First-principles data

crystal	symmetry	case	functional	surface energy [J/m²]
MnIn2Zr2S6	C2/m	(001) surface, ending in half a plane of In over 3 S	r²SCAN	0.07
(010) orthorhombic Ru1 Y3 surface	Pnma, orthorhombic	Y-terminated, with YRu beneath	r²SCAN	1.06
(001) monoclinic Rh1 Si1 Te1 surface	P2₁/c, monoclinic	Te-terminated, with Si beneath	r²SCAN	0.98
(001) stannite Ag₂CdSnSe₄ surface	-	terminated by half a plane of Ag, with 2 Se beneath	r2SCAN+rVV10	0.32
(100) FeB-type lanthanum monosilicide surface	Pnma, orthorhombic	La-terminated, with Si beneath	r²SCAN	1.31
(010) indium orthovanadate-V surface	-	terminated by 2 O, with V beneath	r²SCAN	0.68
(001) tetragonal Ag1 As2 Sm1 surface	P4/nmm, tetragonal	terminated by half a plane of As, with Sm beneath	r²SCAN	1.08
(112̄) monoclinic La5 O12 Sn2 surface	C2/m, monoclinic	O-terminated, with SnO₄, O and 5 La beneath	r²SCAN	0.72
AgBS2	C2/c	(11-1) surface, ending in S over B	r2SCAN+rVV10	0.39
(001) orthorhombic Au1 La1 O1 Se1 surface	Cmme, orthorhombic	terminated by half a plane of Au, with Se beneath	r²SCAN	0.41
(011̄2) trigonal La1 Ni2 P2 Y1 surface	P3̄m1, trigonal	Ni-terminated, with P beneath	r²SCAN	1.23
Hf2Ta2C3	C2/m	(100) surface, ending in half a plane of C over HfTa	r²SCAN	2.92